First-principles data

When NaLiSrZnAs<sub>2</sub> in P3m1, No. 156 is calculated with G₀W₀@r²SCAN (with r²SCAN's spin-orbit coupling added), the calculated spin-orbit-corrected G0W0 minimum direct gap is 0.77 eV and the calculated ΔE<sub>g</sub> (direct minus fundamental, SOC-corrected G0W0) is 0.00 eV. When RuGe (110) in Pm-3m, No. 221 (slab: large) is calculated with the study of adsorption in BEEF-vdW (on RPBE's structures), the σ<sub>BEEF</sub>-vdW(ΔE<sub>ads</sub>(H)) is 0.09 eV. We ran r2SCAN meta-GGA on PbO in Pnma and found that its formation energy is -1.20 eV/atom. In experiments on PbO (phase not stated), the formation enthalpy is -219 kJ/mol (298 K). When MgCdIn2I6 in P21/m is calculated with HSE06 hybrid DFT, the calculated smallest direct gap is 2.51 eV.